{"compound": "ordered Ga1.5Al0.5O3", "space_group": "R-3", "system": "(10-11)-oriented surface, terminated by AlO over O, from the bulk band edges", "method": "HSE", "electron affinity [eV]": 2.86}
{"compound": "C17H16N2", "space_group": "P-1", "system": "C vacancy, site 2i at 0.15 0.85 0.67, in equilibrium with the phases into which the crystal would decompose", "method": "r²SCAN+rVV10 with HSE06 band edges", "formation energy with Fermi level in mid gap [eV]": 0.72}
{"compound": "GaP", "system": "complex of a H interstitial and a Mg substitutional on Ga (H_i–Mg_Ga)", "method": "HSE", "binding energy (positive if they attract) (Fermi level at the valence band's top) [eV]": 0.78, "binding energy (positive if they attract) (Fermi level at mid-gap) [eV]": 0.78, "binding energy (positive if they attract) (Fermi level at the conduction band's bottom) [eV]": -0.20, "binding energy (positive if they attract) (between neutral defects) [eV]": 2.41}
{"compound": "CoCl2·H2O", "space_group": "Pna21", "system": "(110) surface, ending in Cl over H, from the bulk band edges", "method": "r²SCAN+U+rVV10", "electron affinity [eV]": 4.51}
{"compound": "KB5O6(OH)4·2H2O", "space_group": "Aea2", "method": "HSE", "theoretical layer band gap [eV]": 6.74}
{"compound": "orthorhombic Zn2BaAs2", "system": "H interstitial (H_i)", "method": "DD-RSH-CAM", "transition level above valence band (+1/-1) [eV]": 0.40, "transition level below conduction band (+1/-1) [eV]": 0.35}
{"compound": "WMgCa2O6", "space_group": "P2_1/c", "system": "(001)-oriented surface, terminated by Ca2O2 over 2 O, from the bulk band edges", "method": "r²SCAN", "electron affinity [eV]": 1.55}
{"compound": "TbRu2Ge2", "space_group": "I4/mmm", "system": "(103) surface, ending in Ru over Ge", "method": "r²SCAN", "tensile surface stress averaged over directions [N/m]": 0.9}